* a-HfO2 slab with 6.7 surface OH per nm², reaction [C5H9O2]* + HfCl4 → Cl* + [C5H9O2]HfCl3* at a full inhibitor layer of pivalic acid (bound by tBuCOOH + OH* → C5H9O2* + H2O; 3.3 per nm²), supercell area of 1.19 nm²: r2SCAN+rVV10 (remark: not checked against measurements; one patch of a glass that a learned potential made) ΔE, separated reactants → adsorbed products -1.53 eV